Calculated properties

the gas-phase ion-pair formation e⁻ + PdCpH → PdCp⁺ + H⁻ + e⁻ by PBE0-D3(BJ)//ωB97X-D3(BJ) (remark: not checked against measurements) → thermochemical onset at 0 K 8.63 eV
amorphous phase of In-Ga-Zn-O with 1:4:1 cation stoichiometry, O atom (bonded to 1 In and 2 Ga; 2.83 Å from the defect) (the lower in coupling of 2 such) at interstitial H (charge -1; as H on metal; nearest metals Ga at 1.6 Å, Zn at 2.7 Å, Ga at 3.1 Å, Ga at 3.2 Å and Zn at 3.3 Å) by r2SCAN meta-GGA (remark: such values missed their lab check; a learned potential made the glass; usually not the lowest form at this charge) → ¹⁷O quadrupole coupling C_Q (eQV_zz/h) 2.90 MHz, electric-field-gradient (EFG) asymmetry η 0.86
amorphous phase of In-Ga-Zn-O with 2:1:3 cation stoichiometry, O atom (neighbours Ga at 1.85 Å (which has 4 O), Zn at 1.99 Å (4 O), Zn at 2.05 Å (4 O), Zn at 2.06 Å (4 O)), sample 3, generated by quenching, no defect introduced by LAK ΔSCF on r2SCAN geometries (remark: not checked against measurements; a learned potential made the glass) → ΔE_B(O 1s) with respect to the pristine-film O average 0.69 eV
fluorinated monoclinic ZrO2(-111), with 18.0 F per nm², reaction Zr* + F* + CF3COOH(g) → Zr(CF3COO)* + HF(g) at a top Zr atom (originally bonded to 6 F; already out on the surface, 6.4 Å from its lattice site), in a rebuilt form of the surface, 1.33 nm² cell by r2SCAN+rVV10 (remark: not checked against measurements; a state may be metastable; the surface has many rebuilt forms, and lower ones may exist; the surface is metastable, as it has a lower form) → ΔE_uptake of the ligand -0.33 eV